{"compound": "Pca2_1 HfO2 (101) slab in vacuum (8 cation layers)", "system": "c as the polar axis, 3 O removed from each side per 36 Å² cell, 2 F added for every O removed", "method": "LDA on r2SCAN+rVV10 geometries", "remark": "not checked against measurements; includes the effect of the field from its faces' net charge; it may have no barrier to the lower form; only metastable", "excess energy per surface area (mean of both faces, relative to the crystal and free HF and H2O at 0 K) [J/m²]": -0.721, "energy relative to the bulk monoclinic (P21/c) phase and free HF and H2O at 0 K [meV per cation]": -156.1, "energy change from the bare film (per O replaced by 2 F, taking up HF and giving off H2O, negative if favorable) [eV]": -2.216}
{"compound": "Pca2_1 Hf0.5Zr0.5O2 (001) slab in vacuum (8 cation layers)", "system": "unpassivated surfaces, lateral cell optimized, polar direction c, Hf and Zr ordered in alternate layers, areas and face polarities refer to the film as cut", "method": "PBEsol on r2SCAN+rVV10 geometries", "remark": "not checked against measurements; the film left that phase as it relaxed, and what it became depends on the search", "excess energy per surface area (mean of both faces, relative to the crystal) [J/m²]": 0.969, "energy relative to the bulk monoclinic (P21/c) phase [meV per cation]": 255.8, "vacuum level at the polarization's positive face minus that at its negative face [eV]": 0.01}
{"compound": "Pbcn ZrO2 (010) slab in vacuum (8 cation layers)", "system": "pristine surface, indexed using lattice parameters 5.0, 5.6 and 5.2 Å", "method": "LDA on r2SCAN+rVV10 geometries", "remark": "not checked against measurements; the Pbcn crystal isn't quite a minimum; the film left that phase as it relaxed, and what it became depends on the search", "excess energy per surface area (mean of both faces, relative to the crystal) [J/m²]": 1.069, "energy relative to the bulk monoclinic (P21/c) phase [meV per cation]": 415.6, "magnitude of the difference between its faces' vacuum levels [eV]": 0.00}